Ta2Nb in P-3m1, trigonal, (10-10) facet, 12.0 Å film
functional: r²SCAN
density of electronic states g(E) within roughly 0.2 eV on either side of the Fermi level: 1.432 states/eV per atom

YNi2Al2 in I4/mmm, tetragonal, (100) facet, 5.9 Å film
functional: r²SCAN
electron work function: 4.08 eV

ordered Ge0.9375Si0.0625 in Cm, monoclinic, neutral Si-on-Ge antisite defect (Si_Ge) (site 14 of 15), 64-atom cell, Ge-rich
functional: HSE
remark: doubtful: it includes the strain energy of another functional's geometry
formation energy E_f: -0.15 eV

Ir8SiGe3 in Pm
functional: r²SCAN
avg. distance from Si to its 7 NNs: 2.484 angstrom
avg. distance from Ge to its 7 NNs: 2.531 angstrom

Sc3Ir2In3 in P-62m, hexagonal, (10-10) facet, 12.8 Å film
functional: BEEF-vdW
remark: doubtful: it includes the strain energy of another functional's geometry
surface energy: 1.45 J/m²

ZrNiCu4 in F-43m, cubic, neutral Ni-on-Cu antisite defect (Ni_Cu), 24-atom cell, from the pure elements
functional: GGA-PBEsol
formation energy E_f: -0.22 eV

CsGaH4 in Pnma, orthorhombic, neutral Cs self-interstitial (Cs_i), 48-atom cell, from the pure elements
functional: LDA
remark: doubtful
formation energy E_f: 1.28 eV

rock-salt HfC in Fm-3m, Na substituting for Hf, 1 in 16
functional: r2SCAN+SOC
substitution energy E_sub: 7.23 eV

NiTe (nickel(II) telluride) in R3m, rhombohedral, (11-20) facet, 5.2 Å film
functional: r2SCAN+rVV10+SOC
electron work function: 4.67 eV

HfZrSn in Pnma, orthorhombic, (100) facet, 11.7 Å film
functional: GGA-PBEsol
surface energy: 1.82 J/m²

NaSc2BiO6 in R3, rhombohedral, neutral Bi vacancy (V_Bi), 40-atom cell
functional: optPBE-vdW
calculated widest band gap in the vicinity of the Fermi level: 1.216 eV
calculated HOMO-LUMO energy gap ΔEHL: 0.214 eV

MoGe2O6 in C2/c, monoclinic, (001) facet, 7.9 Å film
functional: r²SCAN
magnetic moment per atom: 0.07 Bohr magnetons per atom

Al3As2Sb in Pm
functional: HSE
cell parameter a: 7.166 angstrom
unit cell dimension b: 4.130 angstrom
cell parameter along the c axis: 10.12 angstrom

TiNb2Mo3 in P4/mmm, tetragonal, Ta substitutional on Nb (Ta_Nb), 1 in 8
functional: rev-vdW-DF2
remark: doubtful: it includes the strain energy of another functional's geometry
substitution energy E_sub: -0.13 eV

Pt2Ag, (11-20)-oriented slab, about 12 Å thick ({110} on the underlying cubic axes)
functional: GGA-PBEsol
calculated energy gap: 0.00 eV

SrMo6PS7 in P1, triclinic, middle pair
functional: r²SCAN
remark: doubtful: the cells may differ in a second way, such as a distortion that only some of them made, so their differences needn't come from the stated change
density of electronic states g(E) within roughly 0.4 eV on either side of the Fermi level: 0.439 states/eV per atom